DFT results

At the r2SCAN level, an O atom (bonded to 3 Ga; 2.75 Å from the defect) at interstitial H (charge -1; as a hydroxyl; nearest metals Ga at 2.3 Å, Ga at 2.5 Å, Ga at 2.6 Å, Ga at 2.7 Å and Ga at 2.9 Å) in non-crystalline In-Ga oxide of metal composition In:Ga = 1:5 (remark: such values missed their lab check; a learned potential made the glass; metals trap two of the electrons, and in HSE06 such forms are almost never as stable as charge +1; includes a lasting rearrangement of the glass) shows a quadrupole coupling C_Q of ¹⁷O of 6.60 MHz and a field-gradient asymmetry η of 0.20.
At the optB86b-vdW on r2SCAN geometries level, Ge_Ti in TiTaN2 [I41/amd, No. 141] (ordered alloy) (remark: not checked against measurements) shows a solution energy (against bulk Ge and bulk Ti) of 5.44 eV.